Crystal & System & Method & Remark & Result \\
\hline
an O vacancy in amorphous InGaZnO4 of low density (5.53 g/cm³) & mean over sites & DD-PBE0 & a learned potential made the glass; may be too deep; leaves out levels buried in the valence band, so may be too shallow; some of its traps are shallow in r2SCAN, and may ionise in a larger cell & occupied KS defect level relative to the CBM, charge state 0 -2.33 eV \\
amorphous SiO$_{2}$ surface with an OH density of 4.1 nm⁻² & reaction O-H* + (O)2AlMe* → (O)3Al* + CH4 (later ligand exchange; following O-H* + AlMe3 → O-AlMe2* + CH4 and then O-H* + O-AlMe2* → (O)2AlMe* + CH4; the grafted Al is bonded to two O and one OH of the surface), periodic surface cell, 1.45 nm² & rev-vdW-DF2//r2SCAN+rVV10 & r2SCAN+rVV10 missed its lab check on barriers; one patch of a glass that a learned potential made & energy barrier 0.98 eV \\